Simulation summary

Li6TaBiO8 (Fmm2) was studied in M06-HF, where its calculated E$_{g}$ equals 10.04 eV.